{"formula": "orthorhombic KRbCo4Se4", "sg": "#65", "xc": "HSE12s", "density of states within about 0.4 eV of the Fermi level [states/eV per atom]": 0.157, "spin polarisation near the Fermi level [%]": -100, "largest spin moment on one atom [μB]": 2.440}
{"formula": "monoclinic K2P2O5F2", "sg": "#15", "case": "Cs substitutional on K (CsK), substitution level 1/8", "xc": "AM05", "remark": "doubtful: it includes the strain energy of another functional's geometry", "substitution energy [eV]": 0.07}
{"formula": "TaNb2W4Mo", "sg": "Pmmm", "case": "neutral Mo vacancy, 32-atom cell", "xc": "r2SCAN meta-GGA", "density of states within about 0.4 eV of the Fermi level [states/eV per atom]": 0.600}
{"formula": "WAgCu", "sg": "I4mm", "xc": "DFT (PBEsol)", "lowest optical phonon at the zone centre (negative if imaginary) [cm⁻¹]": 109.4}
{"formula": "orthorhombic Fe5B2Si", "sg": "#69", "case": "Pd substitutional on Fe (PdFe) (4-fold site), substitution level 1/20", "xc": "DFT (PBEsol)", "lattice constant a [Å]": 7.744, "lattice constant b [Å]": 7.748, "lattice constant c [Å]": 10.14, "mean distance from the doped site to its 4 nearest neighbours [Å]": 2.229, "change in volume per atom [%]": 1.757}
{"formula": "K2PbZrSe4", "sg": "P2/m", "case": "neutral Pb vacancy, 32-atom cell, from the pure elements", "xc": "HSE06 hybrid DFT", "remark": "doubtful: it includes the strain energy of another functional's geometry", "formation energy [eV]": 3.00}
{"formula": "ZrPtZnIn", "case": "(110) thin film, t ≈ 9 Å, outermost In atoms replaced with Al", "xc": "HSEsol", "remark": "doubtful: the gap is so narrow that the bands may be crossed or inverted", "calculated smallest direct gap [eV]": 0.105}
{"formula": "GeO", "case": "As substitutional on O (AsO) in a sheet, x_As = 6.25%", "xc": "DFT (PBEsol)", "remark": "doubtful", "work function [eV]": 4.96}
{"formula": "tetragonal Fe2PdNi(100) surface", "sg": "#139", "case": "film thickness 9.0 Å", "xc": "HSE06 hybrid DFT", "remark": "doubtful: the cells may be in different spin or electronic states, so their differences needn't come from the stated change", "work function [eV]": 4.39}
{"formula": "monoclinic Cd5Hg2Te7", "sg": "#8", "case": "As substitutional on Te (AsTe) (site 3 of 7), substitution level 1/21", "xc": "r2SCAN+D3(BJ)", "remark": "doubtful: it includes the strain energy of another functional's geometry", "substitution energy [eV]": 1.38}
{"formula": "In2Ge2O7", "sg": "Fd-3m", "case": "Rh substituting for In, 1 in 8", "xc": "DFT-LDA", "remark": "doubtful: it includes the strain energy of another functional's geometry", "substitution energy [eV]": 3.96}
{"formula": "orthorhombic TaIr5", "sg": "#65", "xc": "HSE06 hybrid DFT", "remark": "doubtful: it includes the strain energy of another functional's geometry", "formation energy [eV per atom]": -0.53}
{"formula": "orthorhombic Hf5Ti5Ge6", "sg": "#38", "xc": "HISS", "density of states within about 0.4 eV of the Fermi level [states/eV per atom]": 0.366}
{"formula": "LiSrBi", "sg": "P4/nmm", "case": "(100) surface, 7.2 Å film", "xc": "PBEsol+D3(BJ)", "ionization energy [eV]": 3.00}
{"formula": "orthorhombic Mg5In6Ga", "sg": "#71", "case": "Cd substitutional on Mg (CdMg) (site 3 of 3), x_Cd = 20%", "xc": "DFT (PBEsol)", "density of states within about 0.4 eV of the Fermi level [states/eV per atom]": 0.394}
{"formula": "hexagonal NbCr2(10-10) surface", "sg": "#194", "case": "film thickness 8.4 Å", "xc": "r2SCAN meta-GGA", "surface energy [J/m²]": 3.10}
{"formula": "triclinic H2InAsO5", "sg": "#2", "case": "Cd substitutional on In (CdIn), substitution level 1/4", "xc": "DFT (PBEsol)", "substitution energy [eV]": 3.12}
{"formula": "hexagonal MnFe6Ge6", "sg": "#191", "xc": "DFT (PBEsol)", "lowest optical phonon at the zone centre (negative if imaginary) [cm⁻¹]": 68.67}
{"formula": "4Ha-NbSe2", "case": "Cd substitutional on Nb (CdNb) (site 3 of 3), substitution level 1/12", "xc": "rVV10", "density of states within about 0.4 eV of the Fermi level [states/eV per atom]": 0.713}
{"formula": "monoclinic In4GaAl3N8", "sg": "#8", "case": "neutral vacancy on the N sublattice (VN) (site 3 of 8), 32-atom supercell", "xc": "r2SCAN meta-GGA", "calculated widest gap near the Fermi level [eV]": 1.692, "calculated gap between filled and empty levels [eV]": 0.000}
{"formula": "monoclinic WInO4", "sg": "#14", "xc": "SevenNet-0 (machine-learned potential)", "volume [Å³ per atom]": 12.7}
{"formula": "WPt3Ni", "sg": "C2/c", "xc": "DFT (PBEsol)", "calculated band gap [eV]": 0.00}
{"formula": "monoclinic Ti4MoAl3", "sg": "#8", "case": "neutral vacancy on the Ti sublattice (VTi) (next to 2 Al, 2 Mo and 8 Ti), 32-atom supercell", "xc": "DFT (PBEsol)", "density of states within about 0.4 eV of the Fermi level [states/eV per atom]": 0.942}
{"formula": "Sr6Pt2Pd", "sg": "P-31m", "case": "(11-20) surface, 11.0 Å film", "xc": "HSE06 hybrid DFT", "work function [eV]": 2.51}